Task: estimate the PBEsol on r²SCAN geometries result for the model's 36 N atoms bonded to six Ti in the electrode in a stack of monoclinic ZrO<sub>2</sub>(010) slab contacted on both sides by TiN(001) (remark: atoms' shifts narrowly missed their lab check; one small model of the interface; the stack has a lower, rebuilt form; the stack's own moments are left out).
Answer: mean initial-state N 1s binding-energy shift (relative to the mean line inside the electrode) 0.06 eV, lowest initial-state N 1s binding-energy shift (relative to the mean line inside the electrode) -0.03 eV and highest initial-state N 1s binding-energy shift (relative to the mean line inside the electrode) 0.18 eV

Task: estimate the PBEsol on HSE06 geometries result for the model's 44 N atoms bonded to three Si in the amorphous Si3N4 in a stack of Si3N4 on GaN(1-100) (remark: atoms' shifts narrowly missed their lab check; one small model of the interface; includes this model's interface dipole).
Answer: mean initial-state N 1s binding-energy shift (relative to the mean line inside the GaN) -1.14 eV, lowest initial-state N 1s binding-energy shift (relative to the mean line inside the GaN) -2.25 eV and highest initial-state N 1s binding-energy shift (relative to the mean line inside the GaN) -0.47 eV

Task: estimate the PBEsol on r²SCAN geometries result for the model's 24 N atoms bonded to five Ti in the electrode in a stack of amorphous Ta2O5 between TiN(001) electrodes with 5.2 more O per nm² (remark: atoms' shifts narrowly missed their lab check; one small model of the interface).
Answer: mean initial-state N 1s binding-energy shift (relative to the mean line inside the electrode) -0.75 eV, lowest initial-state N 1s binding-energy shift (relative to the mean line inside the electrode) -0.88 eV and highest initial-state N 1s binding-energy shift (relative to the mean line inside the electrode) -0.62 eV

Task: estimate the PBEsol on HSE06 geometries result for the model's 60 N atoms bonded to four Ga in the GaN in a stack of GaN(0001)–Al<sub>2</sub>SiO<sub>5</sub> interface structure (remark: atoms' shifts narrowly missed their lab check; one small model of the interface).
Answer: mean initial-state N 1s binding-energy shift (relative to the mean line inside the GaN) -0.01 eV, lowest initial-state N 1s binding-energy shift (relative to the mean line inside the GaN) -0.22 eV and highest initial-state N 1s binding-energy shift (relative to the mean line inside the GaN) 0.29 eV

Q: What does PBEsol on r²SCAN geometries give for the model's 6 N atoms bonded to five Ti and one Hf in the electrode in a stack of TiN(001)–amorphous HfO<sub>2</sub>–TiN(001) junction with O added at an areal density of 5.2 nm⁻² (remark: atoms' shifts narrowly missed their lab check; one small model of the interface; the stack has a lower, rebuilt form)?
A: The mean initial-state N 1s binding-energy shift (relative to the mean line inside the electrode) is -0.56 eV, the lowest initial-state N 1s binding-energy shift (relative to the mean line inside the electrode) is -0.67 eV and the highest initial-state N 1s binding-energy shift (relative to the mean line inside the electrode) is -0.47 eV.

Q: What does PBEsol on r²SCAN geometries give for the model's 12 N atoms bonded to five Ta and one Hf in the electrode in a stack of amorphous HfO<sub>2</sub> sandwiched between TaN(001) electrodes (remark: atoms' shifts narrowly missed their lab check; one small model of the interface)?
A: The mean initial-state N 1s binding-energy shift (relative to the mean line inside the electrode) is -0.16 eV, the lowest initial-state N 1s binding-energy shift (relative to the mean line inside the electrode) is -0.63 eV and the highest initial-state N 1s binding-energy shift (relative to the mean line inside the electrode) is 0.18 eV.

Q: What does PBEsol on HSE06 geometries give for the model's 64 N atoms bonded to four Ga in the GaN in a stack of GaN(1-100)–SiO<sub>2</sub> interface structure (remark: atoms' shifts narrowly missed their lab check; one small model of the interface)?
A: The mean initial-state N 1s binding-energy shift (relative to the mean line inside the GaN) is -0.03 eV, the lowest initial-state N 1s binding-energy shift (relative to the mean line inside the GaN) is -0.34 eV and the highest initial-state N 1s binding-energy shift (relative to the mean line inside the GaN) is 0.15 eV.